Task: estimate the rVV10 result for a neutral S monovacancy (next to 3 Hf) in HfSnS2Te2 in P3m1, No. 156 (24-atom simulation cell).
Answer: D(E) averaged from about 0.4 eV below to about 0.4 eV above E_F 0.551 states/eV per atom

Task: estimate the SOGGA result for Au5Ag(010) surface in Cmmm, No. 65 (12.4 Å thick) (remark: doubtful: it includes the strain energy of another functional's geometry).
Answer: surface energy γ 1.29 J m-2

Q: What does HSE03 give for Mg2Pd3Cu3 in Pmmm, No. 47?
A: The D(E) averaged from about 0.4 eV below to about 0.4 eV above E_F is 0.196 states/eV per atom.

Q: What does HSE06 give for Mn2GeBr6 in C2/m, No. 12?
A: The largest local spin magnetic moment μ_spin is 4.657 Bohr magnetons.

Q: What does r2SCAN give for a neutral Pd-on-Mo antisite defect (next to 1 Mo and 11 Pd) in Mo3Pd13 in Amm2, No. 38 (Mo-rich environment, 32 atoms per supercell)?
A: The energy of formation is -0.05 eV.

Q: What does HSE06 give for a neutral Ag monovacancy (next to 2 Ag, 6 In and 2 Sn) in Ag3In5Sn in Cm, No. 8 (27-atom cell, μ_i = μ_i(pure element)) (remark: doubtful: it includes the strain energy of another functional's geometry)?
A: The energy of formation is 0.11 eV.

Task: estimate the r2SCAN result for Cs2TiBr5I(100) surface in I4mm, No. 107 (3.8 Å thick).
Answer: surface energy γ 0.12 J m-2

Task: estimate the r2SCAN+SOC result for a neutral Zr interstitial in Zr4GaSnN2 in P-6m2, No. 187 (32-atom simulation cell).
Answer: D(E) averaged from about 0.4 eV below to about 0.4 eV above E_F 0.452 states/eV per atom

Task: estimate the PBEsol result for a neutral Cd monovacancy (site 1 of 3) in Cd3Hg3SeTe5 in Pmm2, No. 25 (24-atom simulation cell).
Answer: mean outward NN displacement Δr around the defect -0.310 Å and max. displacement of host atoms 0.337 Å

Q: What does r2SCAN give for a neutral Zr-on-In antisite defect in Zr3InN2 in P63/mmc, No. 194 (36-atom simulation cell)?
A: The D(E) averaged from about 0.4 eV below to about 0.4 eV above E_F is 0.442 states/eV per atom.

Task: estimate the PBEsol result for Ta3Nb2Au in P4/mmm, No. 123.
Answer: min. optical phonon freq. at Γ (imag. as negative) 69.37 cm⁻¹

Task: estimate the r2SCAN+D3(BJ) result for As substituting for Se (site 4 of 4) in ZrSSe in P3m1 (25% As).
Answer: lattice parameter a 3.692 Å, unit-cell parameter c 24.14 Å, average nearest-neighbor distance at the 3-coordinate dopant site 2.747 Å and change in cell volume per atom -1.541 %